Calculated properties

Task: estimate the SG4 result for rhenium on the molybdenum site (next to 8 Mo and 4 Ni) in tetragonal Mo6PtNi [#123] (on 1 of 24 sublattice sites).
Answer: density of states N(E) averaged over approximately EF ± 0.4 eV 0.862 states/eV per atom

Task: estimate the r2SCAN+rVV10 result for chromium on the tungsten site in orthorhombic W2C [#60] (on 1 of 16 sublattice sites).
Answer: density of states N(E) averaged over approximately EF ± 0.4 eV 0.496 states/eV per atom

Q: What does r2SCAN+rVV10 give for tetragonal RhIn5 [#140]?
A: The density of states N(E) averaged over approximately EF ± 0.4 eV is 0.392 states/eV per atom.

Q: What does DFT-HSE06 give for a neutral Ti vacancy in TiCo [Pnma] (32-atom cell)?
A: The density of states N(E) averaged over approximately EF ± 0.4 eV is 0.562 states/eV per atom.

Task: estimate the HSE06+D3(BJ) result for Sb substituting for Te (site 1 of 3) in In4SSe2Te3 [Cm] (1 in 9).
Answer: density of states N(E) averaged over approximately EF ± 0.4 eV 0.209 states/eV per atom

Task: estimate the DFT-PBEsol result for Sr2TiMoO6 [P4/mmm].
Answer: density of states N(E) averaged over approximately EF ± 0.4 eV 0.273 states/eV per atom

Task: estimate the optB88-vdW result for barium on the strontium site (14-fold site) in rhombohedral Sr3Ag2 [#148] (with 5.56% barium).
Answer: density of states N(E) averaged over approximately EF ± 0.4 eV 0.734 states/eV per atom

Task: estimate the OFR2 result for monoclinic TiHf5NbC7 [#8].
Answer: density of states N(E) averaged over approximately EF ± 0.4 eV 0.197 states/eV per atom

Q: What does DFT-PBEsol give for hexagonal Ba2Sr3Al5Sn [#187]?
A: The density of states N(E) averaged over approximately EF ± 0.4 eV is 0.421 states/eV per atom.

Q: What does DFT-r2SCAN give for Sb substituting for Mn in MnAl12 [Im-3] (1 in 4)?
A: The density of states N(E) averaged over approximately EF ± 0.4 eV is 0.373 states/eV per atom.

Q: What does DFT-r2SCAN give for a neutral vacancy on the titanium sublattice in tetragonal CoTi2Si2 [#127] (30-atom simulation cell)?
A: The density of states N(E) averaged over approximately EF ± 0.4 eV is 0.534 states/eV per atom.

Q: What does DFT-r2SCAN give for orthorhombic MgGa [#63]?
A: The density of states N(E) averaged over approximately EF ± 0.4 eV is 0.278 states/eV per atom.

Task: estimate the r2SCAN+rVV10 result for a neutral vacancy on the selenium sublattice (site 1 of 4) in monoclinic W3SnS4Se4 [#6] (24-atom simulation cell).
Answer: density of states N(E) averaged over approximately EF ± 0.4 eV 0.172 states/eV per atom

Task: estimate the N12 result for lead on the aluminum site in rhombohedral Sr2CaPt7Al2 [#166] (with 25% lead).
Answer: density of states N(E) averaged over approximately EF ± 0.4 eV 0.410 states/eV per atom

Task: estimate the DFT-r2SCAN result for neutral interstitial nitrogen in monoclinic Ag2GaAl6 [#12] (27-atom simulation cell).
Answer: density of states N(E) averaged over approximately EF ± 0.4 eV 0.351 states/eV per atom

Task: estimate the DFT-PBEsol result for a neutral vacancy on the nickel sublattice in tetragonal La2NiN2 [#139] (25-atom simulation cell).
Answer: density of states N(E) averaged over approximately EF ± 0.4 eV 0.406 states/eV per atom

Q: What does DFT-r2SCAN give for a neutral calcium interstitial in monoclinic ordered Ba0.25Ca0.75Al2 [#8] (36-atom simulation cell)?
A: The density of states N(E) averaged over approximately EF ± 0.4 eV is 0.462 states/eV per atom.

Q: What does rVV10 give for rhodium on the hafnium site in monoclinic HfSe3 [#11] (on 1 of 8 sublattice sites)?
A: The density of states N(E) averaged over approximately EF ± 0.4 eV is 0.230 states/eV per atom.

Q: What does optB88-vdW give for cadmium on the calcium site in orthorhombic Ca2Rh3CuSb4 [#21] (on 1 of 6 sublattice sites)?
A: The density of states N(E) averaged over approximately EF ± 0.4 eV is 0.555 states/eV per atom.

Task: estimate the DFT-r2SCAN result for Al substituting for Ga in Ta10Ga6N [P-31m] (1 in 12) (remark: doubtful: the average over energy may be far from the value at the Fermi level itself, and can even change the other way).
Answer: density of states N(E) averaged over approximately EF ± 0.4 eV 0.374 states/eV per atom

Task: estimate the r2SCAN+SOC result for a neutral P vacancy in CaPt7Bi2P2 [I4/mmm] (24-atom cell).
Answer: density of states N(E) averaged over approximately EF ± 0.4 eV 0.417 states/eV per atom

Task: estimate the r2SCAN+rVV10 result for tetragonal MoRh4 [#139].
Answer: density of states N(E) averaged over approximately EF ± 0.4 eV 1.063 states/eV per atom

Task: estimate the DFT-r2SCAN result for hexagonal LaAg2Al3 [#191].
Answer: density of states N(E) averaged over approximately EF ± 0.4 eV 0.299 states/eV per atom

Q: What does DFT-PBEsol give for Ti substituting for Fe in Be12Fe [I4/mmm] (1 in 4)?
A: The density of states N(E) averaged over approximately EF ± 0.4 eV is 0.230 states/eV per atom, the spin polarization P close to the Fermi level is -11.96 %, the cell spin magnetic moment is 2.84 Bohr magnetons and the maximum site-projected spin moment is 1.032 Bohr magnetons.

Task: estimate the HSE03 result for phosphorus on the sulfur site in 2H-TaS2 (on 1 of 16 sublattice sites) (remark: doubtful: the cells may differ in a second way, such as a distortion that only some of them made, so their differences needn't come from the stated change).
Answer: density of states N(E) averaged over approximately EF ± 0.4 eV 0.523 states/eV per atom

Q: What does DFT-HSE06 give for tin on the aluminum site in monoclinic AlBiS2 [#12] (on 1 of 8 sublattice sites)?
A: The density of states N(E) averaged over approximately EF ± 0.4 eV is 0.087 states/eV per atom.

Q: What does r2SCAN+D3(BJ) give for hexagonal ZrIr3B4 [#176]?
A: The density of states N(E) averaged over approximately EF ± 0.4 eV is 0.260 states/eV per atom.

Task: estimate the GAM result for a neutral vacancy on the platinum sublattice in rhombohedral Ta2PtAl3 [#166] (24-atom simulation cell).
Answer: density of states N(E) averaged over approximately EF ± 0.4 eV 0.525 states/eV per atom

Task: estimate the GAM result for tetragonal CoPtNiCuAl4 [#107].
Answer: density of states N(E) averaged over approximately EF ± 0.4 eV 0.340 states/eV per atom, spin polarization P close to the Fermi level -10.91 % and maximum site-projected spin moment 1.056 Bohr magnetons

Q: What does DFT-HSE06 give for a neutral Pd vacancy in La2PdZn [P21/m] (32-atom cell)?
A: The density of states N(E) averaged over approximately EF ± 0.4 eV is 0.794 states/eV per atom.

Q: What does DFT-r2SCAN give for trigonal Ta2NbFe8Ga [#156] (remark: doubtful)?
A: The density of states N(E) averaged over approximately EF ± 0.4 eV is 0.832 states/eV per atom, the spin polarization P close to the Fermi level is -0.42 % and the maximum site-projected spin moment is 2.408 Bohr magnetons.

Q: What does rSCAN give for cadmium on the tin site in tetragonal MoSn2 [#140] (on 1 of 16 sublattice sites)?
A: The density of states N(E) averaged over approximately EF ± 0.4 eV is 0.481 states/eV per atom.